DFT results

formula	system	method	remark	number of contacts per unit area between film O and electrode Al atoms [per nm²]	shortest distance from a film oxygen atom to an electrode aluminum atom [angstrom]	mean interfacial bond length between film O and electrode Al [angstrom]	number of contacts per unit area between film Hf and electrode Al atoms [per nm²]	shortest distance from a film hafnium atom to an electrode aluminum atom [angstrom]	mean interfacial bond length between film Hf and electrode Al [angstrom]
a shorted capacitor of polar (Pca21) Hf0.5Zr0.5O2 (111) between Ru(0001) electrodes	6 cation planes thick, ordered alloy, hcp Ru strained to fit the film, abrupt single-domain model, polarization counted from cubic fluorite, with Al in place of the metal of the electrode's first plane at its top interface, polarized away from the top interface, at the interface that the polarization points away from	r2SCAN+rVV10	not checked against measurements	8.8	1.76	1.86	11.0	2.97	3.28